With CHGNet 0.3.0 (machine-learned potential), we obtain for Zn$_{2}$SnGeAsSb$_{3}$ [P1, no. 1] a V/N of 29 Å³ per atom.
Calculations on PdTa$_{2}$Se$_{6}$ [C2/m, no. 12] with LDA (remark: doubtful: it includes the strain energy of another functional's geometry) yield an E$_{f}$ of -0.6 eV per atom.